DFT (PBEsol) run on SrRh2Ge2 (I4/mmm) finished: resistivity times mean free path, ρλ (along c) = 15.34 10⁻¹⁶ Ω m²
PET-OMat-S (machine-learned potential) run on C2 Ga2 Mn3 V1 (P3m1, #156) (remark: without LO-TO splitting) finished: highest zone-center phonon = 683 cm⁻¹
optPBE-vdW run on Li1 O3 Ru1 (P2_1/m, #11) finished: formation energy = -1.5 eV per atom
r2SCAN meta-GGA run on Pt1 Rh2 Ru3 (P3m1, #156) finished: lattice constant a = 2.693 Å, lattice constant c = 13.26 Å, density = 14.03 g/cm³, mean distance to the nearest neighbour = 2.652 Å
r2SCAN meta-GGA run on Si1 Sr1 (R-3m, #166) finished: density of states within about 0.2 eV of the Fermi level = 0.588 states/eV per atom, mean Fermi velocity = 5.097 10⁵ m/s, Drude plasma energy (mean over directions) = 4.186 eV, Drude plasma energy (in the basal plane) = 5.025 eV, resistivity times mean free path, ρλ (mean over directions) = 17.59 10⁻¹⁶ Ω m², resistivity times mean free path, ρλ (in the basal plane) = 12.29 10⁻¹⁶ Ω m²
HSEsol run on Hf3 Mg1 Zn1 Zr1 (I4/mmm, #139) finished: calculated band gap = 0.0 eV
r2SCAN meta-GGA run on Hg3 K3 Rb3 Se1 Te2 (Imm2, #44), 3 GPa finished: volume = 32 Å³ per atom
DFT-LDA run on Al1 Ni2 Pd1 (P4/mmm, #123), 7.5 GPa finished: magnetic moment = 0.0 μB per atom
DFT (PBEsol) run on stannite Cu2HgSiTe4 (I-42m, #121), +2% equibiaxial strain in (110) finished: lowest optical phonon at the zone centre (negative if imaginary) = 36.12 cm⁻¹
DFT-LDA run on Al1 As1 Cd1 O1 (Pca2_1, #29) finished: volume = 18 Å³ per atom
HSE06 hybrid DFT run on Pb5 Se4 Te1 (R-3m, #166), +2% equibiaxial strain in (0001) (remark: without LO-TO splitting) finished: highest zone-center phonon = 142 cm⁻¹
HSE06 hybrid DFT run on Sr2Bi2O7 (Imma), +1% biaxial strain in the (010) plane finished: calculated band gap = 1.8 eV